DFT results

Q: What does r2SCAN on HSE06 geometries give for the S-F pair (S_O–F_i) in monoclinic HfO2 [P2_1/c] (charge 0, spin 1/2, on the O site with 3 Hf at a mean 2.08 Å, about C1 symmetry, nucleus: O with 3 Hf at 2.06 to 2.12 Å, 2.48 Å from the atom with the most spin) (remark: this charge is never the stable one; in a test radical the isotropic part was over 25% off the all-electron value)?
A: The isotropic ¹⁷O hyperfine coupling a is -35.9 MHz and the axial ¹⁷O hyperfine coupling b (A∥ = a + 2b) is -18.1 MHz.

Task: estimate the HSE06 result for a W interstitial defect (W_i) in alpha-Al2O3 [R-3c] (charge +2, spin 1, about S6 symmetry, nucleus: O with 4 Al at 1.86 to 2.00 Å, 3.3 Å from the atom with the most spin, mean of 6 alike).
Answer: isotropic ¹⁷O hyperfine coupling a 0.45 MHz, axial ¹⁷O hyperfine coupling b (A∥ = a + 2b) -0.22 MHz, quadrupole coupling eQVzz/h of ¹⁷O 2.33 MHz, field-gradient asymmetry η 0.24 and net spin on the atom (in its Voronoi cell) 0.002 electrons